Computed values

Within PBE, a neutral silicon monovacancy in stannite Cu2CoSiS4 (pure-element reservoirs, 32-atom supercell) (remark: not the ground state) is found to have a ΔEf of 2.77 eV. A sheet of Sb2S3 (R-3m) (3 layers) was studied in SevenNet-l3i5+D3(BJ) (machine-learned potential), where its cleaving energy equals 0.44 J/m^2.